First-principles data

1. NH2/OH/NH-terminated amorphous Si2N2O (1.7, 3.4 and 3.4 groups/nm², respectively), reaction N-H* + PH2(tBu) → N-PH(tBu)* + H2 (PH2(tBu) = (tert-butyl)phosphine), 1.18 nm² surface unit cell, gas-phase pressure of 10 Pa: transition-state theory on optB88-vdW//r2SCAN+rVV10 (remark: r2SCAN+rVV10 missed its lab check on sticking probabilities; its edge-sharing tetrahedra may be unusually reactive; one patch of a glass that a learned potential made; the slab has a lower form; with estimated vibrations) log10 of the net rate per site in s⁻¹, ignoring competing reactions (150 °C) -20.3, log10 of the net rate per site in s⁻¹, ignoring competing reactions (250 °C) -16.5, log10 of the net rate per site in s⁻¹, ignoring competing reactions (350 °C) -13.9, log10 of the net rate per site in s⁻¹, ignoring competing reactions (450 °C) -12.0
2. Mo2N (I41/amd), W on Mo's site: RPBE on r2SCAN geometries (remark: not checked against measurements; the host's order may not be its lowest; the perfect host can distort, which makes this less sure; the ideal crystal is unstable in this method; may not be converged with the cell's size) solution energy (against bulk W and bulk Mo) -0.15 eV
3. TiCl2(NH3) → TiCl(NH3) + Cl (gas phase): PBE0-D3(BJ)//ωB97X-D3(BJ) (remark: not checked against measurements; a ground state's spin is unsure) bond dissociation energy at 0 K 5.11 eV
4. missing oxygen atom in an amorphous InGaZnO4 network quenched at 270 K/ps, N = 168 atoms, sample 8: HISS + transition-state theory with r2SCAN prefactors (remark: a learned potential made the glass; not checked against measurements; corrected for the glass's own relaxation) activation energy of the defect's diffusivity (charge +2, 100 to 400 °C) 1.27 eV, log10 of the diffusivity's Arrhenius prefactor in cm²/s (charge +2, 100 to 400 °C) -2.0
5. the (212) twin boundary in monoclinic HfO2: r²SCAN (remark: not checked against measurements) work of separation 1.70 J/m²
6. adlayer of IrCp on Al/Ir-terminated IrAl(110), cell cross-section 1.79 nm^2: optB88-vdW//rev-vdW-DF2 (remark: not checked against measurements) mean formation energy per adsorbate (0.6 per nm², against Ir(s), CH4(g) and H2(g)) 5.29 eV, mean formation energy per adsorbate (1.1 per nm², against Ir(s), CH4(g) and H2(g)) 5.43 eV, mean formation energy per adsorbate (1.7 per nm², against Ir(s), CH4(g) and H2(g)) 5.46 eV, mean formation energy per adsorbate (2.2 per nm², against Ir(s), CH4(g) and H2(g)) 5.48 eV, mean formation energy per adsorbate (2.8 per nm², against Ir(s), CH4(g) and H2(g)) 5.47 eV, mean formation energy per adsorbate (3.4 per nm², against Ir(s), CH4(g) and H2(g)) 5.52 eV
7. second transition state in the aqueous cleavage of the B-O bond of B(OH)2-OSi(OH)3 (a cluster model of borosilicate glass) by HF, 3 further explicit waters, etchant at 1 mol/L, associative path; at this point: H transfer: B3LYP-D4/C-PCM B-O distance (bond to the leaving group) 1.568 Å, magnitude of the imaginary frequency 391 cm-1
8. reaction NH3* + F* → NH2* + HF* on the Rh(211) surface: harmonic transition-state theory on r2SCAN+rVV10//rev-vdW-DF2 (remark: the same calculation in rev-vdW-DF2 missed its lab check on barriers; a lower minimum lies just before the saddle; the slab's lower magnetic state isn't used) log10 of the forward rate constant in s⁻¹ (200 °C, per site at unit coverages) 4.6, log10 of the forward rate constant in s⁻¹ (300 °C, per site at unit coverages) 5.8, log10 of the forward rate constant in s⁻¹ (400 °C, per site at unit coverages) 6.7
9. hydroxylated α-cristobalite SiO2(101) (single silanols, 4.9 OH/nm²), O atom (in Cl3H2HfO3Si; bonded to Si and Hf) of the adsorbed product of the step Hf-O-H* + SiCl4 → Hf-O-SiCl3* + HCl (earlier: HfCl4 binds at O-H and loses Cl as HCl, then H2O replaces the grafted group's Cl with OH, releasing HCl (three times)), at a coverage of 0.61/nm²: r2SCAN on r2SCAN+rVV10 geometries (remark: the product may have lower forms) Bader charge of O (ground state) -1.45 e, Bader charge of O (with the core hole, counting its charge) -0.83 e, adsorbate's gain of Bader electrons with the core hole (which overstates the charge transfer) 0.14
10. Pt3Al (I4/mcm), r2SCAN structure: r2SCAN + Boltzmann transport with a constant mean free path (remark: not checked against measurements; the lattice has imaginary phonons at 295 K in one or more functionals) transverse orbital magnetoresistance Δρ/ρ (averaged over three axes, with field times mean free path at 100 T nm) 1.6 %, transverse orbital magnetoresistance Δρ/ρ (averaged over three axes, with field times mean free path at 1000 T nm) 33 %, longitudinal orbital magnetoresistance Δρ/ρ (averaged over three axes, with field times mean free path at 100 T nm) 0.89 %, longitudinal orbital magnetoresistance Δρ/ρ (averaged over three axes, with field times mean free path at 1000 T nm) 19 %
11. c-Ge (Fd-3m) at a substitutional As doping level of 2.0×10²⁰ cm⁻³ (atomic fraction 0.463%), periodically repeated neutral dopants, lattice constants fixed at the undoped r2SCAN values, no SOC, L-point conduction band edge: r²SCAN (remark: not checked against measurements; the sampled k-points may miss some valleys) Fermi level above the conduction band edge (undoped host with as many electrons in jellium) 0.211 eV
12. zinc-blende GaAs (F-43m), Ge on As's site, charge -1: r²SCAN (remark: such values missed their lab check; one k-point can split like atoms by about 0.3 eV) initial-state As 3d binding-energy shift from the perfect crystal (mean over 11 atoms 4.0 Å from the defect's centre) -0.27 eV